Computed values

antimony replacing a dangling-bond germanium atom back-bonded to three germanium atoms close to the Ge(001)–GeO2 interface, 1.4 Å into the Ge from interface 2 by HISS (remark: one site in one model; shallow levels aren't counted) → q for all EF within the Ge band gap 0.00 e